First-principles data

Formula  Space group  System  Functional  Formation energy [eV per atom]
BiCu$_4$O$_3$  No. 5  spin-restricted  r2SCAN+rVV10  -0.66
Zn5CoMo12Si3O48  I-4  -  r2SCAN+U  -1.92
BaInAlSi  Ibca  -  r2SCAN  -0.39
Sr5GeP2  I-4  -  r2SCAN  -0.96